DFT results

r²SCAN+rVV10 run on AlMe3 adsorbed on bare bixbyite In2O3(111), coverage 0.56 per nm², intact (remark: at best metastable, as a reacted form is lower in r2SCAN+rVV10) finished: net charge of the adsorbed species by Bader partitioning = 0.20 e, adsorption-induced change in vacuum level, ΔE_vac = 0.15 eV
HSE06 hybrid DFT run on A-La2O3, Ge-H pair (Ge(La)–H(i)), in its lowest form at each charge (remark: not checked against measurements) finished: lowest diagonal component of the elastic dipole tensor in its principal axes, for charge state +2 and a Fermi level at the valence band edge (positive if it swells the crystal) = -5.5 eV, intermediate principal value of the elastic dipole tensor (positive = expansive) for charge state +2, Fermi level at the VBM = -3.0 eV, elastic dipole tensor, max. principal value (q = +2, EF at VBM, > 0 for expansion) = 8.8 eV
r²SCAN+rVV10 run on wurtzite CdSe, interstitial Mo (Mo(i)) finished: QTAIM charge of the Mo atom with the defect in the +3 charge state = 1.25 e, QTAIM charge of the Mo atom with the defect in the +2 charge state = 1.01 e, QTAIM charge of the Mo atom with the defect in the +1 charge state = 0.77 e
r²SCAN+rVV10 run on hydroxylated α-Al2O3(0001) surface with 15.3 bridging OH groups per nm², gain peak (mostly the umbrella of CH3 bonded to Si; the higher in wavenumber of 2 such) in the infrared difference spectrum (after less before, reacting groups only, field normal to the surface, 20 cm-1 line width) of the step O-H* + SiMe3Cl → O-SiMe3* + HCl, 1.4 nm² cell (remark: not checked against measurements; the product may have lower forms) finished: increase in IIR per cell, reported as one line of the same peak amplitude = 26 km/mol
GGA-PBEsol run on perovskite SrTiO3 with 1 La for Sr and 1 Na for Sr in 8 formula units, lowest arrangement found, stress-free, space group C2, pseudocubic axes a ≤ b ≤ c (remark: not checked against measurements) finished: unit-cell dimension a = 3.875 angstrom, lattice constant b = 3.875 angstrom, c = 3.896 angstrom, volume per formula unit = 58.51 Å³, mean bridging-anion bond angle between neighbouring octahedra = 168.5 degrees, maximum deviation of the cell angles from 90° = 0.1 degrees
RPBE at r²SCAN's lattice run on α-quartz SiO2, B-C pair (B(Si)–C(Si)), charge 0, C1 symmetry finished: minimum C-O bond distance at the defect site = 1.209 angstrom, mean B–O distance (defect B to 3 O neighbours) = 1.379 angstrom
r²SCAN+rVV10 run on clean (-111) facet of monoclinic HfO2, reaction Hf(NMe2)4 → Hf(NMe2)3* + NMe2* (dissociative adsorption), 1.31 nm² cell (remark: other bonds change too; the saddle covers only a later part of the step) finished: TS distance between the Hf and O atoms that become bonded = 2.10 angstrom, TS distance between the N and Hf atoms that become bonded = 2.33 angstrom, transition-state interatomic distance of the Hf–N bond broken in the reaction = 2.78 angstrom, lower bound on the size of the imaginary frequency along the reaction coordinate at the TS = 45 cm⁻¹
r²SCAN on r²SCAN+rVV10 geometries run on pristine Cu(111), F atom (bonded to 3 Cu of the surface; one of 2 alike) of reacted XeF2 (split into Xe (with no bond to the surface) and 2 × F (on Cu)), coverage 1.14 per nm² (remark: other products may be lower) finished: ground-state q_Bader(F) = -0.72 e, Bader charge of F with the core hole (hole charge included) = -0.07 e, change in adsorbate Bader electron population from the ground state to the core-hole state (overestimates electron transfer) = 0.38
transition-state theory on PBEsol with r²SCAN+rVV10's prefactor run on isolated Cu(ads) at step B (triangular microfacet) of Au(111) (remark: the same calculation in r2SCAN+rVV10 missed its lab check on barriers) finished: terrace diffusion hop rate per path at 25 °C = 1.8e+10 s⁻¹, terrace diffusion hop rate per path at 100 °C = 4.8e+10 s⁻¹
GGA-PBEsol run on the Σ59 (7-13)[11-2] symmetric tilt grain boundary in diamond-cubic Ge (remark: not checked against measurements; the cut leaves faces that lie above the crystal's plain ones) finished: work of separation = 1.68 J m⁻²
RPBE//rev-vdW-DF2 run on RuO3(OH) adsorbed on Ru(10-15) (remark: the same calculation in rev-vdW-DF2 missed its lab check) finished: E_form (ref. Ru(s), H2O(g), H2(g)) = 0.90 eV
ωB97M(2)//PBE0-D3(BJ) run on gas-phase reaction ReCl → Re + Cl (remark: a ground state's spin is unsure) finished: BDE_298 = 305.8 kJ/mol
PBE0-D3(BJ) run on gas-phase reaction Hf(iBu)Cl3 → HfHCl3 + Me2C=CH2 (remark: not checked against measurements) finished: ΔrH(298 K) = 129.7 kJ/mol, entropy of reaction, ΔS_rxn (T = 298 K, P = 1 bar) = 169 J/(mol K)
r2SCAN meta-GGA run on the bcc W(110) / 3.5 Si atoms per nm² / bcc W(110) junction, listed from the bottom up, close-packed rows parallel (remark: an idealized interface) finished: mean Bader charge of the interlayer's Si atoms = -0.39 e, nearest-neighbor Si-W distance (shortest) = 2.72 angstrom
DD-PBE0 on HSE06 geometries run on wurtzite GaN (P63mc), vacancy of Ga next to a vacancy of N, charge +1, spin 1/2, about C1 symmetry, nucleus: Ga with 4 N at 1.93 to 1.95 Å, 1.93 Å from the atom with the most spin finished: CQ(⁶⁹Ga) = 7.95 MHz, Voronoi atomic spin population ρ = -0.001 electrons
ωB97M-V//ωB97X-D3(BJ) run on gas-phase dissociative electron attachment e⁻ + AlCl(SMe) → Al(SMe)⁻ + Cl (remark: not checked against measurements) finished: Eth (thermochemical, 0 K) = 3.00 eV
CCSD(T)//ωB97X-D3(BJ) run on gas-phase DEA channel Rh(SiH3) + e⁻ → Rh⁻ + SiH3 (remark: not checked against measurements; an atom's spin-orbit lowering may be too small) finished: Eth (thermochemical, 0 K) = 1.71 eV
RPBE run on NiSi (Pnma), MnP-type structure, axes b < a < c, in shear on (010) along [100], other stresses relaxed (remark: not checked against measurements; not well converged with the k-mesh, so an early peak may not be real) finished: engineering shear strain γ at the ideal shear strength = 15.9 %
HSE06 on r²SCAN geometries run on amorphous GaZnO_x (Ga/Zn = 1/2), O atom (bonded to 1 Ga and 3 Zn; 3.66 Å from the defect) at interstitial H (charge -1; as H on metal; nearest metals Zn at 1.6 Å, Zn at 1.6 Å, Zn at 2.6 Å, Zn at 2.8 Å and Zn at 3.5 Å) (remark: such values missed their lab check; a learned potential made the glass; usually not the lowest form at this charge; includes a lasting rearrangement of the glass) finished: ¹⁷O quadrupole coupling C_Q (eQV_zz/h) = -2.01 MHz
r2SCAN meta-GGA run on amorphous InGaO_x (In/Ga = 1/1), O atom (bonded to 2 In and 2 Ga; to 1 In and 2 Ga without the defect; 2.35 Å from the defect) at interstitial H (charge -1; as H on metal; nearest metals Ga at 1.7 Å, In at 2.0 Å, Ga at 3.3 Å, In at 3.3 Å and In at 3.4 Å) (remark: such values missed their lab check; a learned potential made the glass; usually not the lowest form at this charge) finished: ¹⁷O quadrupole coupling C_Q (eQV_zz/h) = 2.83 MHz, ηQ = 0.30
r²SCAN+rVV10//rev-vdW-DF2 run on reaction Mo(N(CH3)2)4(g) + 2 Si2H6(g) → Mo(s) + 4 SiH3N(CH3)2(g) (remark: this method missed its lab check, putting depositions too far uphill) finished: electronic contribution to the reaction energy = -3.07 eV, reaction free energy at 200 °C with each gas at 1 bar = -3.77 eV, reaction free energy at 300 °C with each gas at 1 bar = -3.93 eV, reaction free energy at 400 °C with each gas at 1 bar = -4.08 eV
harmonic transition-state theory on rev-vdW-DF2 run on H loss from adsorbed CH3NH2 to give CH2NH2* and H* on β-Mo2N(001) with Mo/N termination (remark: this method missed its lab check on barriers) finished: log10 k_fwd (s⁻¹) at 200 °C = 4.9, log10 k_fwd (s⁻¹) at 300 °C = 6.1, log10 k_fwd (s⁻¹) at 400 °C = 7.0, log10 γ at 300 °C, γ = reaction probability per gas-surface collision = 0.0
HISS run on missing O atom near the interface of a Si2N2O film on Si(001), 2.3 Å into the amorphous Si2N2O from interface 2, at a site bonded to 2 Si (remark: one site in one model; one charge is only metastable; includes a wider rearrangement of the stack; the same calculation in HSE06 missed its lab check) finished: thermodynamic transition level ε(+2/0) relative to the Si valence band maximum = -0.41 eV, thermodynamic transition level ε(+1/0) relative to the Si valence band maximum = -0.89 eV
rev-vdW-DF2//r²SCAN+rVV10 run on SnCl4 on Si(100)-(2×1) with each dimer atom capped by a single H, coverage 0.85 per nm², intact (remark: not checked against measurements; at best metastable, as a reacted form is lower in r2SCAN+rVV10) finished: energy of adsorption, negative when adsorption is favorable = -0.36 eV
r2SCAN meta-GGA run on amorphous In-Ga-Zn oxide (In:Ga:Zn = 4:2:3), Ga atom (bonded to 4 O; 2.86 Å from the defect) at interstitial H (charge -1; as H on metal; nearest metals In at 1.9 Å, In at 1.9 Å, Ga at 2.8 Å, Ga at 2.9 Å and In at 3.2 Å) (remark: not checked against measurements; a learned potential made the glass; usually not the lowest form at this charge; without the cell's charged background, about 0.2 eV higher per unit of positive charge; with the core hole its sign may differ) finished: Ga 1s BE shift (initial state only) vs. mean Ga BE of the defect-free film = -0.23 eV, change in the atom's initial-state Ga 1s binding energy on introducing the defect = -0.31 eV
HSE06 on r²SCAN+rVV10 geometries run on wurtzite GaN with Gd on 16.7% of the cation sites, (0001) film at 0% biaxial strain, one quasi-random Ga40Gd8N48 cell (remark: this method missed its lab check; 4f levels left out) finished: calculated Eg (counting any defect levels) = 3.09 eV
r²SCAN+rVV10 + harmonic transition-state theory on rescaled r²SCAN geometries and vibrations run on hexagonal TaN (P-6m2), diffusion of interstitial He, in the fastest direction, along [001], under 1 bar of He, as if the solution stayed dilute and no compound formed (remark: not checked against measurements) finished: log10 permeability in atoms/(m·s) at 100 °C = -68.7, log10 permeability in atoms/(m·s) at 400 °C = -31.0, log10 permeability in atoms/(m·s) at 800 °C = -13.5
scalar-relativistic Hartree-Fock run on isolated neutral Ca–Ti atom pair, lowest electronic state found, relative to the separate atoms (remark: not checked against measurements) finished: interatomic potential at 1.8 Å = 6.730 eV, interatomic potential at 2 Å = 4.445 eV, interatomic potential at 2.2 Å = 2.995 eV, interatomic potential at 2.4 Å = 2.048 eV
HSE06 hybrid DFT run on orthorhombic Sb2Se3, B atom occupying a Sb lattice site (B(Sb)), on the 4c site with 6 Se neighbours at a mean 2.95 Å (remark: a further charge may be stable; a charge may not be stable) finished: most positive stable charge state = 0.00 e
PBEsol on r²SCAN geometries run on cubic ZnTe (F-43m), Ag substituting for Zn at the (111) coherent twin boundary, a rotation twin, charge -1 (remark: not checked against measurements) finished: dopant segregation energy at the site closest to the fault plane, taken from the side of the polar fault with the lower dopant energy, negative values meaning segregation is favored = 0.001 eV
HSE06 on r²SCAN geometries run on Si3Ge (P-4m2) with As on 6.25% of the Ge sites (7.5×10²⁰ cm⁻³), ordered alloy, periodic array of neutral dopants, at the undoped r2SCAN lattice, no spin-orbit coupling (remark: not checked against measurements) finished: doping-induced valence band edge shift (aligned at the host cores) = -0.057 eV, VBM spectral weight = 99 %, As character of the VBM = 1.4 %, shift of the conduction band minimum on doping, referenced to the host atomic cores = -0.148 eV, unfolded spectral weight of the conduction band minimum = 93 %, arsenic character of the conduction band edge = 5.6 %
RPBE//r²SCAN+rVV10 run on otherwise H-terminated Si(001)-(2×1) with a top layer of Ge, reaction GeH2* → Ge* + H2(g) (elimination from an adsorbed fragment; the group's H leaves with one of its own H atoms) bridging neighbouring atoms of two dimers in one row (Ge and Ge), 2.36 nm² cell (remark: not checked against measurements; a lower path may exist) finished: activation energy = 1.50 eV, Eb,rev referenced to the adsorbed products = 1.24 eV